DFT results

crystal; space group; theory; remark; formation energy per atom [eV/atom]; observed
rock-salt VC; Fm-3m; DFT (PBE); -; -0.5; formation enthalpy -100.9 kJ/mol (NaCl type)
TaPtSe2Te2; P2/m; PET-OMat-S (machine-learned potential); doubtful: it includes the strain energy of another functional's geometry; -0.4; -
Sc2Al2C2Ge; R3m; DFT-LDA; doubtful: it includes the strain energy of another functional's geometry; 0.1; -
In3PAs2; I-4m2; DFT-LDA; -; -0.2; -
Cd7HgSe8; Cm; DFT (PBEsol); -; -0.5; -
TiNiGeSi; Pm; rSCAN; doubtful: it includes the strain energy of another functional's geometry; -0.4; -
In3GaTe4; Cm; PBE+D3; doubtful: it includes the strain energy of another functional's geometry; -0.3; -
RuCoNiAl3; P4mm; DFT (PBE); -; -0.6; -
Ba2ZnS3; P-6; PBEsol+D3(BJ); doubtful: it includes the strain energy of another functional's geometry; -1.4; -
Mg3CuO4; C2/m; DFT (PBEsol); -; -2.2; -
Sr3As4; Fdd2; SevenNet-0 (machine-learned potential); -; -1.0; -
DyCeFe2Si2; P4mm; PET-OMat-S (machine-learned potential); -; -0.6; -